DFT results

PBEsol+D3(BJ) predicts that CuBaP in P6₃/mmc, #194 has an atomic volume of 22 Å3/atom. r2SCAN+D3(BJ)-ATM gives Fr5CuO2Te in P4/mmm an atomic volume of 40 Å3/atom. HSE06 predicts that SnZn₂GeP₄ in I4̄, #82 (remark: doubtful: it includes the strain energy of another functional's geometry) has a formation energy from the elements of -0.3 eV per atom. SG4 predicts that Pt₄LaCa in C2/m, #12 has a density of states N(E) averaged over approximately E_F ± 0.4 eV of 0.642 states/eV per atom. PBEsol gives ordered Hg₀.₆Zn₀.₄Se in Imm2, #44 a bulk modulus of 56 GPa. rSCAN predicts that fluorite-type LuH₂ in Fm3̄m, #225 has a density of states N(E) averaged over approximately E_F ± 0.2 eV of 0.181 states/eV per atom and an average Fermi velocity of 7.700 10⁵ m/s. PET-OMat-S (machine-learned potential) predicts that Ti4CoNi7 in P2/m has a bulk modulus of 186 GPa. LDA predicts that Ga₂ZnSeSTe₂ in P1, #1 (-1% isotropic strain within the (100) plane) has an atomic volume of 25 Å3/atom. HSE06 predicts that Ga₅Au in P6̄2m, #189 (remark: doubtful: it relaxed to a cell whose proportions differ from the given one's by over 8%) has a formation energy from the elements of 0.0 eV per atom. HSE06 gives Ti3Zn in I4/mmm (remark: without LO-TO splitting) a highest-frequency Γ mode without LO–TO splitting of 280 1/cm. Experiment gives As2Te3 (C2/m) a band gap of 1.0 eV (monoclinic, 0 K). HSE12 predicts that alpha-As2Te3 in C2/m has a calculated minimum direct energy gap of 1.003 eV. PET-OMAD-S (machine-learned potential) gives In₅Au in P4/mmm, #123 a minimum optical phonon frequency ω_min at the Γ point (imaginary modes negative) of 15.88 1/cm.